Relaxed structures from a DFT study of the etch step (*Ge)2GeF2 + HCl(g) → (*Ge)GeClF2 + *GeH (HCl breaking the Ge-Ge back bond; once the site has reacted with 1 F2) on Ge(100)-(2×1), with one F on each dimer atom

They can include metastable forms, forms that only their symmetry keeps from distorting, and reference structures, such as a clean host or a free molecule. Many lattices were held, and may come from another functional. Learned potentials proposed many of the starting structures, and made any amorphous part.

A slab (1 Cl, 10 F, 56 Ge and 17 H atoms), relaxed in r2SCAN+rVV10 with the first 32 atoms held:
84
Lattice="11.3135 0 0 0 11.3135 0 0 0 25" pbc="T T F"
H 3.677 0.849 6.007
H 9.331 0.846 6
H 4.808 1.98 6.007
H 10.467 1.982 6
H 0.846 3.674 6
H 6.505 3.677 6.007
H 1.982 4.811 6
H 7.637 4.808 6.007
H 3.674 6.503 6
H 9.334 6.505 6.007
H 4.811 7.639 6
H 10.465 7.637 6.007
H 0.849 9.334 6.007
H 6.503 9.331 6
H 1.98 10.465 6.007
H 7.639 10.467 6
Ge 2.828 0 6.937
Ge 8.485 0 6.937
Ge 0 2.828 6.937
Ge 5.657 2.828 6.937
Ge 2.828 5.657 6.937
Ge 8.485 5.657 6.937
Ge 0 8.485 6.937
Ge 5.657 8.485 6.937
Ge 1.414 1.414 8.352
Ge 7.071 1.414 8.352
Ge 4.243 4.243 8.352
Ge 9.899 4.243 8.352
Ge 1.414 7.071 8.352
Ge 7.071 7.071 8.352
Ge 4.243 9.899 8.352
Ge 9.899 9.899 8.352
Ge 11.296 0.019 9.77
Ge 2.827 2.835 9.763
Ge 8.513 2.806 9.765
Ge 11.309 5.643 9.758
Ge 5.638 5.683 9.764
Ge 2.85 8.471 9.763
Ge 8.474 8.484 9.769
Ge 5.676 11.295 9.756
Ge 4.264 1.409 11.128
Ge 7.084 4.255 11.101
Ge 1.427 9.904 11.115
Ge 1.396 4.231 11.193
Ge 9.876 7.043 11.153
Ge 7.076 9.895 11.219
Ge 9.895 1.411 11.261
Ge 4.252 7.09 11.251
Ge 2.844 0.002 12.515
Ge 5.704 2.84 12.492
Ge 0.006 8.476 12.484
Ge 8.428 5.645 12.575
Ge 2.784 5.659 12.623
Ge 0.011 2.845 12.684
Ge 5.66 8.535 12.707
Ge 8.461 11.292 12.689
Ge 4.208 4.153 13.902
Ge 1.447 1.355 14.022
Ge 6.993 1.433 14.038
Ge 9.879 4.311 14.047
Ge 1.386 7.127 14.015
Ge 9.967 9.85 14.005
Ge 7.108 7.105 14.088
Ge 4.202 9.973 14.085
F 9.925 1.383 15.248
Ge 3.309 2.33 15.243
Ge 5.703 5.479 15.244
Ge 5.101 0.58 15.315
Ge 8.655 2.649 15.346
Ge 10.84 6.18 15.278
Ge 9.077 7.972 15.27
Ge 2.299 9.012 15.267
Ge 0.515 10.79 15.273
F 6.91 4.328 15.866
F 4.824 5.88 16.673
F 2.894 2.861 16.844
F 11.243 5.766 16.917
F 2.7 8.549 16.897
F 8.771 8.479 16.933
F 0.185 11.106 16.947
F 5.569 0.411 16.98
Cl 5.754 8.696 16.991
F 8.57 2.721 17.058
H 7.011 8.914 17.203

A slab (1 Cl, 10 F, 56 Ge and 17 H atoms), relaxed in r2SCAN+rVV10 with the first 32 atoms held:
84
Lattice="11.3135 0 0 0 11.3135 0 0 0 25" pbc="T T F"
H 3.677 0.849 6.007
H 9.331 0.846 6
H 4.808 1.98 6.007
H 10.467 1.982 6
H 0.846 3.674 6
H 6.505 3.677 6.007
H 1.982 4.811 6
H 7.637 4.808 6.007
H 3.674 6.503 6
H 9.334 6.505 6.007
H 4.811 7.639 6
H 10.465 7.637 6.007
H 0.849 9.334 6.007
H 6.503 9.331 6
H 1.98 10.465 6.007
H 7.639 10.467 6
Ge 2.828 0 6.937
Ge 8.485 0 6.937
Ge 0 2.828 6.937
Ge 5.657 2.828 6.937
Ge 2.828 5.657 6.937
Ge 8.485 5.657 6.937
Ge 0 8.485 6.937
Ge 5.657 8.485 6.937
Ge 1.414 1.414 8.352
Ge 7.071 1.414 8.352
Ge 4.243 4.243 8.352
Ge 9.899 4.243 8.352
Ge 1.414 7.071 8.352
Ge 7.071 7.071 8.352
Ge 4.243 9.899 8.352
Ge 9.899 9.899 8.352
Ge 5.668 0.007 9.757
Ge 11.293 0.02 9.772
Ge 2.827 2.84 9.769
Ge 8.507 2.803 9.766
Ge 0.017 5.638 9.755
Ge 5.631 5.674 9.766
Ge 2.84 8.465 9.763
Ge 8.475 8.489 9.762
Ge 7.059 4.229 11.107
Ge 9.901 7.05 11.125
Ge 1.41 9.891 11.115
Ge 4.267 1.437 11.152
Ge 1.412 4.237 11.219
Ge 4.22 7.06 11.249
Ge 7.08 9.924 11.193
Ge 9.904 1.426 11.263
Ge 8.475 5.611 12.496
Ge 11.307 8.472 12.508
Ge 2.834 11.31 12.489
Ge 5.665 2.883 12.575
Ge 5.651 8.529 12.616
Ge 0.022 2.853 12.702
Ge 2.777 5.647 12.703
Ge 8.469 11.31 12.682
Ge 7.153 7.108 13.895
Ge 1.473 1.353 14.02
Ge 6.995 1.43 14.048
Ge 4.193 9.93 14.014
Ge 9.954 9.871 14.015
Ge 4.199 4.193 14.085
Ge 9.879 4.327 14.053
Ge 1.333 7.106 14.072
Ge 5.805 5.623 15.222
Ge 8.961 8.023 15.237
Ge 2.296 9.011 15.238
Ge 5.13 0.472 15.287
F 9.93 1.398 15.258
Ge 3.345 2.239 15.306
Ge 8.655 2.658 15.349
Ge 10.716 6.237 15.317
Ge 0.517 10.801 15.271
F 6.965 4.459 15.899
F 5.318 6.549 16.602
F 8.425 8.445 16.835
F 5.571 0.029 16.909
F 2.761 8.536 16.873
F 2.88 2.521 16.958
Cl 2.591 5.404 17.014
F 10.887 5.839 16.998
F 0.207 11.102 16.95
F 8.555 2.74 17.059
H 2.824 6.669 17.163

A slab (1 Cl, 10 F, 56 Ge and 17 H atoms), relaxed in r2SCAN+rVV10 with the first 32 atoms held:
84
Lattice="11.3135 0 0 0 11.3135 0 0 0 25" pbc="T T F"
H 3.677 0.849 6.007
H 9.331 0.846 6
H 4.808 1.98 6.007
H 10.467 1.982 6
H 0.846 3.674 6
H 6.505 3.677 6.007
H 1.982 4.811 6
H 7.637 4.808 6.007
H 3.674 6.503 6
H 9.334 6.505 6.007
H 4.811 7.639 6
H 10.465 7.637 6.007
H 0.849 9.334 6.007
H 6.503 9.331 6
H 1.98 10.465 6.007
H 7.639 10.467 6
Ge 2.828 0 6.937
Ge 8.485 0 6.937
Ge 0 2.828 6.937
Ge 5.657 2.828 6.937
Ge 2.828 5.657 6.937
Ge 8.485 5.657 6.937
Ge 0 8.485 6.937
Ge 5.657 8.485 6.937
Ge 1.414 1.414 8.352
Ge 7.071 1.414 8.352
Ge 4.243 4.243 8.352
Ge 9.899 4.243 8.352
Ge 1.414 7.071 8.352
Ge 7.071 7.071 8.352
Ge 4.243 9.899 8.352
Ge 9.899 9.899 8.352
Ge 11.291 0.026 9.769
Ge 2.827 2.836 9.764
Ge 8.509 2.808 9.771
Ge 0 5.642 9.754
Ge 5.64 5.677 9.768
Ge 2.85 8.469 9.762
Ge 8.474 8.485 9.764
Ge 5.675 11.303 9.76
Ge 4.271 1.427 11.139
Ge 7.078 4.249 11.119
Ge 9.888 7.05 11.139
Ge 1.421 9.908 11.103
Ge 1.39 4.226 11.196
Ge 4.245 7.075 11.249
Ge 7.08 9.898 11.212
Ge 9.899 1.421 11.27
Ge 2.837 0.009 12.495
Ge 5.685 2.864 12.54
Ge 0.001 8.489 12.476
Ge 8.465 5.633 12.56
Ge 2.762 5.658 12.63
Ge 0.016 2.852 12.71
Ge 5.671 8.514 12.681
Ge 8.465 11.295 12.686
Ge 1.465 1.354 14.035
Ge 7 1.428 14.043
Ge 4.173 4.182 13.961
Ge 1.359 7.134 14.007
Ge 7.15 7.09 14.043
Ge 9.97 9.857 14.004
Ge 4.195 9.955 14.028
Ge 9.889 4.328 14.084
Ge 5.731 5.52 15.234
Ge 2.311 9.004 15.248
Ge 5.117 0.519 15.294
F 9.931 1.393 15.278
Ge 3.332 2.304 15.284
Ge 10.826 6.216 15.321
Ge 9.044 8.013 15.294
Ge 0.528 10.783 15.269
Ge 8.652 2.649 15.35
F 6.758 4.174 15.792
F 5.05 6.187 16.673
F 5.572 0.075 16.913
F 2.916 2.793 16.9
F 0.089 5.798 16.905
F 2.754 8.55 16.868
F 8.601 8.636 16.874
F 0.196 11.084 16.946
F 8.546 2.753 17.063
Cl 8.277 5.76 17.848
H 8.342 7.017 18.112

A slab (1 Cl, 10 F, 56 Ge and 17 H atoms), relaxed in r2SCAN+rVV10 with the first 32 atoms held:
84
Lattice="11.3135 0 0 0 11.3135 0 0 0 25" pbc="T T F"
H 3.677 0.849 6.007
H 9.331 0.846 6
H 4.808 1.98 6.007
H 10.467 1.982 6
H 0.846 3.674 6
H 6.505 3.677 6.007
H 1.982 4.811 6
H 7.637 4.808 6.007
H 3.674 6.503 6
H 9.334 6.505 6.007
H 4.811 7.639 6
H 10.465 7.637 6.007
H 0.849 9.334 6.007
H 6.503 9.331 6
H 1.98 10.465 6.007
H 7.639 10.467 6
Ge 2.828 0 6.937
Ge 8.485 0 6.937
Ge 0 2.828 6.937
Ge 5.657 2.828 6.937
Ge 2.828 5.657 6.937
Ge 8.485 5.657 6.937
Ge 0 8.485 6.937
Ge 5.657 8.485 6.937
Ge 1.414 1.414 8.352
Ge 7.071 1.414 8.352
Ge 4.243 4.243 8.352
Ge 9.899 4.243 8.352
Ge 1.414 7.071 8.352
Ge 7.071 7.071 8.352
Ge 4.243 9.899 8.352
Ge 9.899 9.899 8.352
Ge 11.304 0.011 9.765
Ge 2.822 2.841 9.753
Ge 8.508 2.81 9.764
Ge 5.633 5.688 9.768
Ge 11.308 5.65 9.762
Ge 2.854 8.466 9.772
Ge 8.463 8.494 9.759
Ge 5.668 11.303 9.764
Ge 4.248 1.423 11.13
Ge 7.077 4.257 11.103
Ge 9.867 7.064 11.14
Ge 1.428 9.902 11.122
Ge 9.901 1.405 11.241
Ge 1.423 4.253 11.191
Ge 7.053 9.879 11.22
Ge 4.254 7.084 11.275
Ge 2.848 0 12.523
Ge 5.686 2.853 12.497
Ge 11.309 8.481 12.487
Ge 0.046 2.828 12.638
Ge 8.438 5.65 12.555
Ge 2.81 5.643 12.669
Ge 5.676 8.508 12.743
Ge 8.474 11.27 12.657
Ge 1.45 1.362 14.025
Ge 6.985 1.391 13.973
Ge 4.255 4.156 13.988
Ge 9.939 4.312 13.965
Ge 1.381 7.136 14.01
Ge 9.955 9.85 14.018
Ge 7.134 7.056 14.124
Ge 4.204 9.967 14.096
Ge 8.403 2.917 15.202
F 4.127 6.98 15.236
Ge 5.109 0.574 15.317
Ge 3.312 2.322 15.268
Ge 10.846 6.171 15.265
Ge 9.083 7.958 15.287
Ge 2.297 9.012 15.277
Ge 0.513 10.794 15.265
Ge 5.45 5.772 15.353
F 7.29 4.082 15.941
F 9.175 2.127 16.534
F 2.885 2.809 16.88
F 11.246 5.707 16.891
F 0.069 11.224 16.89
F 5.619 0.411 16.97
F 5.422 5.511 17.048
F 8.824 8.428 16.967
F 2.598 8.659 16.951
Cl 5.804 8.657 17.09
H 7.054 8.815 17.383

A slab (1 Cl, 10 F, 56 Ge and 17 H atoms), relaxed in r2SCAN+rVV10 with the first 32 atoms held:
84
Lattice="11.3135 0 0 0 11.3135 0 0 0 25" pbc="T T F"
H 3.677 0.849 6.007
H 9.331 0.846 6
H 4.808 1.98 6.007
H 10.467 1.982 6
H 0.846 3.674 6
H 6.505 3.677 6.007
H 1.982 4.811 6
H 7.637 4.808 6.007
H 3.674 6.503 6
H 9.334 6.505 6.007
H 4.811 7.639 6
H 10.465 7.637 6.007
H 0.849 9.334 6.007
H 6.503 9.331 6
H 1.98 10.465 6.007
H 7.639 10.467 6
Ge 2.828 0 6.937
Ge 8.485 0 6.937
Ge 0 2.828 6.937
Ge 5.657 2.828 6.937
Ge 2.828 5.657 6.937
Ge 8.485 5.657 6.937
Ge 0 8.485 6.937
Ge 5.657 8.485 6.937
Ge 1.414 1.414 8.352
Ge 7.071 1.414 8.352
Ge 4.243 4.243 8.352
Ge 9.899 4.243 8.352
Ge 1.414 7.071 8.352
Ge 7.071 7.071 8.352
Ge 4.243 9.899 8.352
Ge 9.899 9.899 8.352
Ge 0.015 5.642 9.747
Ge 5.662 0.005 9.787
Ge 11.299 0.013 9.767
Ge 2.829 2.842 9.765
Ge 8.51 2.797 9.758
Ge 5.629 5.679 9.763
Ge 2.843 8.467 9.771
Ge 8.466 8.501 9.755
Ge 7.097 4.262 11.087
Ge 9.924 7.087 11.095
Ge 1.42 9.907 11.125
Ge 4.264 1.471 11.185
Ge 1.405 4.233 11.201
Ge 7.044 9.867 11.228
Ge 9.893 1.399 11.25
Ge 4.223 7.057 11.257
Ge 2.832 0.013 12.518
Ge 8.517 5.658 12.455
Ge -0.001 8.489 12.514
Ge 5.741 2.909 12.573
Ge 0.02 2.826 12.668
Ge 2.762 5.645 12.681
Ge 5.645 8.458 12.708
Ge 8.461 11.266 12.668
Ge 1.385 1.306 14.049
Ge 7.002 1.393 14.023
Ge 4.165 4.13 14.027
Ge 9.906 4.333 13.971
Ge 7.161 6.992 13.963
Ge 9.905 9.821 14.043
Ge 4.173 9.924 14.038
Ge 1.343 7.12 14.066
H 6.491 5.878 14.78
Ge 5.111 0.481 15.283
Ge 3.283 2.215 15.25
Ge 8.514 2.824 15.259
Ge 10.775 6.186 15.311
Ge 8.966 7.938 15.278
Ge 2.286 9.009 15.284
Ge 0.464 10.745 15.295
F 4.534 7.241 15.465
Ge 4.329 5.568 16.001
F 9.635 1.766 16.082
F 2.613 5.655 16.318
F 7.646 3.68 16.499
F 5.574 0.099 16.914
F 3.02 2.783 16.881
F 11.088 5.687 16.942
F 8.474 8.384 16.885
F 2.639 8.685 16.954
F 0.139 11.112 16.96
Cl 5.35 5.418 17.824

A slab (1 Cl, 10 F, 56 Ge and 17 H atoms), relaxed in r2SCAN+rVV10 with the first 32 atoms held:
84
Lattice="11.3135 0 0 0 11.3135 0 0 0 25" pbc="T T F"
H 3.677 0.849 6.007
H 9.331 0.846 6
H 4.808 1.98 6.007
H 10.467 1.982 6
H 0.846 3.674 6
H 6.505 3.677 6.007
H 1.982 4.811 6
H 7.637 4.808 6.007
H 3.674 6.503 6
H 9.334 6.505 6.007
H 4.811 7.639 6
H 10.465 7.637 6.007
H 0.849 9.334 6.007
H 6.503 9.331 6
H 1.98 10.465 6.007
H 7.639 10.467 6
Ge 2.828 0 6.937
Ge 8.485 0 6.937
Ge 0 2.828 6.937
Ge 5.657 2.828 6.937
Ge 2.828 5.657 6.937
Ge 8.485 5.657 6.937
Ge 0 8.485 6.937
Ge 5.657 8.485 6.937
Ge 1.414 1.414 8.352
Ge 7.071 1.414 8.352
Ge 4.243 4.243 8.352
Ge 9.899 4.243 8.352
Ge 1.414 7.071 8.352
Ge 7.071 7.071 8.352
Ge 4.243 9.899 8.352
Ge 9.899 9.899 8.352
Ge 5.666 0.014 9.747
Ge 11.289 0.019 9.77
Ge 2.832 2.841 9.767
Ge 8.507 2.8 9.765
Ge 0.016 5.638 9.773
Ge 5.634 5.673 9.767
Ge 2.842 8.461 9.76
Ge 8.48 8.487 9.763
Ge 7.069 4.23 11.108
Ge 9.874 7.033 11.148
Ge 1.404 9.884 11.105
Ge 4.258 1.428 11.151
Ge 1.446 4.243 11.235
Ge 4.253 7.088 11.247
Ge 7.098 9.954 11.168
Ge 9.897 1.42 11.264
Ge 8.432 5.613 12.547
Ge 11.303 8.461 12.499
Ge 2.817 11.303 12.483
Ge 5.713 2.834 12.559
Ge 5.674 8.591 12.587
Ge 0.02 2.852 12.677
Ge 2.829 5.679 12.719
Ge 8.472 11.298 12.707
Ge 7.086 7.14 13.909
Ge 1.379 1.285 13.993
Ge 4.196 4.085 14.024
Ge 9.883 4.302 14.04
Ge 9.927 9.803 14.035
Ge 4.185 9.94 14.002
Ge 6.984 1.4 14.095
Ge 1.341 7.112 14.057
H 5.972 6.434 14.695
Ge 3.222 2.203 15.242
Ge 5.062 0.487 15.315
F 9.918 1.354 15.297
Ge 8.675 2.643 15.349
Ge 10.758 6.194 15.307
Ge 8.935 7.952 15.277
Ge 2.315 8.991 15.251
Ge 0.495 10.728 15.272
F 7.284 4.711 15.678
Ge 5.533 4.626 16.009
F 2.749 2.83 16.8
F 5.616 3.064 16.789
F 11.193 5.755 16.933
F 8.446 8.394 16.886
F 2.791 8.552 16.869
F 0.212 11.083 16.947
F 5.476 11.309 16.927
F 8.57 2.798 17.055
Cl 5.106 6.082 17.468

A slab (1 Cl, 10 F, 56 Ge and 17 H atoms), relaxed in r2SCAN+rVV10 with the first 32 atoms held:
84
Lattice="11.3135 0 0 0 11.3135 0 0 0 25" pbc="T T F"
H 3.677 0.849 6.007
H 9.331 0.846 6
H 4.808 1.98 6.007
H 10.467 1.982 6
H 0.846 3.674 6
H 6.505 3.677 6.007
H 1.982 4.811 6
H 7.637 4.808 6.007
H 3.674 6.503 6
H 9.334 6.505 6.007
H 4.811 7.639 6
H 10.465 7.637 6.007
H 0.849 9.334 6.007
H 6.503 9.331 6
H 1.98 10.465 6.007
H 7.639 10.467 6
Ge 2.828 0 6.937
Ge 8.485 0 6.937
Ge 0 2.828 6.937
Ge 5.657 2.828 6.937
Ge 2.828 5.657 6.937
Ge 8.485 5.657 6.937
Ge 0 8.485 6.937
Ge 5.657 8.485 6.937
Ge 1.414 1.414 8.352
Ge 7.071 1.414 8.352
Ge 4.243 4.243 8.352
Ge 9.899 4.243 8.352
Ge 1.414 7.071 8.352
Ge 7.071 7.071 8.352
Ge 4.243 9.899 8.352
Ge 9.899 9.899 8.352
Ge 5.664 0.022 9.748
Ge 11.287 0.019 9.77
Ge 2.834 2.84 9.767
Ge 8.498 2.801 9.768
Ge 0.024 5.637 9.768
Ge 5.632 5.673 9.771
Ge 2.843 8.453 9.76
Ge 8.478 8.49 9.76
Ge 7.061 4.231 11.118
Ge 9.887 7.038 11.131
Ge 1.402 9.877 11.097
Ge 4.26 1.435 11.16
Ge 1.452 4.242 11.237
Ge 7.095 9.961 11.167
Ge 9.889 1.417 11.264
Ge 4.253 7.086 11.258
Ge 8.455 5.618 12.521
Ge 11.295 8.466 12.498
Ge 2.826 11.282 12.47
Ge 5.696 2.85 12.59
Ge 5.685 8.593 12.588
Ge 0.023 2.842 12.666
Ge 2.828 5.673 12.737
Ge 8.465 11.295 12.716
Ge 7.093 7.117 13.883
Ge 1.375 1.252 13.958
Ge 9.89 4.3 14.023
Ge 9.905 9.785 14.048
Ge 4.181 9.926 14.008
Ge 6.97 1.4 14.104
Ge 4.179 4.085 14.087
Ge 1.33 7.111 14.051
H 5.953 6.323 14.518
Ge 5.044 0.479 15.323
F 9.917 1.351 15.265
Ge 3.175 2.18 15.251
Ge 8.68 2.644 15.33
Ge 10.755 6.182 15.308
Ge 8.917 7.923 15.293
Ge 2.302 8.982 15.256
Ge 0.482 10.72 15.269
F 7.248 4.707 15.683
Ge 5.503 4.726 16.07
F 2.555 2.71 16.792
F 5.279 6.257 16.828
F 11.2 5.735 16.927
F 8.449 8.375 16.903
F 2.769 8.531 16.87
F 0.212 11.104 16.939
F 5.469 11.312 16.938
F 8.601 2.799 17.04
Cl 5.463 3.267 17.611

A slab (1 Cl, 10 F, 56 Ge and 17 H atoms), relaxed in r2SCAN+rVV10 with the first 32 atoms held:
84
Lattice="11.3135 0 0 0 11.3135 0 0 0 25" pbc="T T F"
H 3.677 0.848 6.007
H 9.331 0.846 6
H 4.808 1.98 6.007
H 10.467 1.982 6
H 0.846 3.674 6
H 6.505 3.677 6.007
H 1.982 4.811 6
H 7.637 4.808 6.007
H 3.674 6.503 6
H 9.334 6.505 6.007
H 4.811 7.639 6
H 10.465 7.637 6.007
H 0.848 9.334 6.007
H 6.503 9.331 6
H 1.98 10.465 6.007
H 7.639 10.467 6
Ge 2.828 0 6.937
Ge 8.485 0 6.937
Ge 0 2.828 6.937
Ge 5.657 2.828 6.937
Ge 2.828 5.657 6.937
Ge 8.485 5.657 6.937
Ge 0 8.485 6.937
Ge 5.657 8.485 6.937
Ge 1.414 1.414 8.352
Ge 7.071 1.414 8.352
Ge 4.243 4.243 8.352
Ge 9.899 4.243 8.352
Ge 1.414 7.071 8.352
Ge 7.071 7.071 8.352
Ge 4.243 9.899 8.352
Ge 9.899 9.899 8.352
Ge 0.015 5.641 9.746
Ge 5.665 0.002 9.788
Ge 11.298 0.013 9.768
Ge 2.832 2.839 9.766
Ge 8.511 2.795 9.758
Ge 5.63 5.679 9.764
Ge 2.843 8.467 9.77
Ge 8.467 8.498 9.758
Ge 7.1 4.262 11.087
Ge 9.928 7.087 11.1
Ge 1.421 9.906 11.125
Ge 4.268 1.467 11.185
Ge 1.403 4.229 11.197
Ge 7.049 9.867 11.232
Ge 9.89 1.397 11.253
Ge 4.224 7.057 11.256
Ge 2.835 0.008 12.518
Ge 8.521 5.655 12.457
Ge 0 8.492 12.519
Ge 5.744 2.91 12.571
Ge 0.019 2.824 12.668
Ge 2.758 5.646 12.672
Ge 5.649 8.456 12.709
Ge 8.462 11.266 12.678
Ge 1.381 1.298 14.044
Ge 7.001 1.399 14.029
Ge 4.158 4.13 14.01
Ge 9.909 4.331 13.976
Ge 7.165 6.989 13.965
Ge 4.177 9.919 14.04
Ge 1.347 7.12 14.065
Ge 9.907 9.819 14.056
H 6.496 5.869 14.777
Ge 3.278 2.215 15.235
Ge 5.108 0.483 15.279
Ge 8.565 2.777 15.266
Ge 10.783 6.183 15.313
Ge 8.972 7.931 15.285
Ge 2.291 9.005 15.289
Ge 0.472 10.739 15.303
F 4.549 7.237 15.48
F 9.74 1.646 15.909
Ge 4.332 5.558 15.986
F 2.625 5.658 16.336
F 7.833 3.523 16.649
F 5.565 0.107 16.914
F 3.013 2.792 16.862
F 11.102 5.683 16.943
F 8.484 8.372 16.896
F 2.645 8.678 16.958
F 0.177 11.098 16.974
Cl 5.404 5.346 17.775
